DFT results

At the DFT-PBEsol level, FePd4Mn4 (C2/m) (remark: not the ground state) shows a calculated density of 9.243 g/cm3, an average nearest-neighbor distance ⟨d_NN⟩ of 2.636 Å, a unit-cell parameter a of 8.286 Å, a lattice parameter b of 3.882 Å, a lattice constant c of 8.118 Å and an angle between the a and c axes of the conventional cell of 105.2 degrees.
According to DFT (r2SCAN), Ru5Ni3 (Cmmm) has a calculated density of 11.30 g/cm3, an average nearest-neighbor distance ⟨d_NN⟩ of 2.589 Å, a unit-cell parameter a of 7.343 Å, a lattice parameter b of 7.393 Å, a lattice constant c of 3.689 Å and a ⟨d_NN⟩ (Ru site, 12-fold coordination) of 2.606 Å.
According to DFT (r2SCAN), B2 RuAl (Pm-3m) (+1.6% biaxial strain in the (110) plane) has a calculated density of 7.851 g/cm3, an average nearest-neighbor distance ⟨d_NN⟩ of 2.578 Å, a shortest bond length from Ru to its first coordination sphere of 2.578 Å, a longest center-to-vertex distance in the Ru coordination polyhedron of 2.624 Å and an ε_zz (z normal to the (110) plane) of -1.080 %. In the lab, unstrained RuAl (B2, Pm-3m) shows a density of 7.95 g/cm³.
At the DFT (r2SCAN) level, Hf3Pt (Pm-3n) shows a calculated density of 15.59 g/cm3, an average nearest-neighbor distance ⟨d_NN⟩ of 2.769 Å, a unit-cell parameter a of 5.379 Å and a ⟨d_NN⟩ (Hf site, 14-fold coordination) of 3.126 Å.
According to DFT (r2SCAN), strontium stannate (SrSnO3) (P4/mbm) has a calculated density of 6.329 g/cm3, an average nearest-neighbor distance ⟨d_NN⟩ of 2.166 Å, a unit-cell parameter a of 5.689 Å, a lattice constant c of 4.123 Å and a ⟨d_NN⟩ (Sr site, 8-fold coordination) of 2.732 Å. In the lab, SrSnO3 (orthorhombic, Pnma) shows a density of 6.56 g/cm³ (powder, X-ray density).
According to DFT (r2SCAN), Hf4InBi (Cmmm) has a calculated density of 12.97 g/cm3, an average nearest-neighbor distance ⟨d_NN⟩ of 3.063 Å, a unit-cell parameter a of 5.207 Å, a lattice parameter b of 9.823 Å, a lattice constant c of 5.197 Å and a ⟨d_NN⟩ (Bi site, 14-fold coordination) of 3.275 Å.
At the DFT (r2SCAN) level, Ag2TiS3 (Cmc21) shows a calculated density of 4.437 g/cm3, an average nearest-neighbor distance ⟨d_NN⟩ of 2.333 Å, a unit-cell parameter a of 11.58 Å, a lattice parameter b of 6.863 Å, a lattice constant c of 6.776 Å and a ⟨d_NN⟩ (Ti site, 4-fold coordination) of 2.289 Å.
At the rev-vdW-DF2 level, Nb2VSnSe8 (P3m1) shows a calculated density of 6.010 g/cm3, an average nearest-neighbor distance ⟨d_NN⟩ of 2.612 Å, a unit-cell parameter a of 3.559 Å, a lattice constant c of 24.86 Å and a ⟨d_NN⟩ (Nb site, 6-fold coordination) of 2.627 Å.